Calculated properties

InAu2Sb (P-6m2), (11-20) surface, 4.3 Å film by MACE-MPA-0 (machine-learned potential) => surface energy 0.4 J m⁻²
Ta3WC3 (R3m), (11-20) surface, 4.6 Å film by r2SCAN+SOC (remark: doubtful: it includes the strain energy of another functional's geometry) => surface energy 3.3 J m⁻²
FeSb2 (Pnnm), (001) surface, 6.2 Å film by DFT (r2SCAN) (remark: doubtful: it includes the strain energy of another functional's geometry) => surface energy 1.2 J m⁻²
Ca2YAu3 (Cmmm), (010) surface, 15.2 Å film by hybrid DFT (HSE06) (remark: doubtful: it includes the strain energy of another functional's geometry) => surface energy 0.6 J m⁻²